We ran TASK on AgGaZn [I4mm] and found that its average DOS within approximately ±0.2 eV of the Fermi level is 0.198 states/eV per atom and its mean Fermi velocity ⟨vF⟩ is 14.15 10⁵ m/s.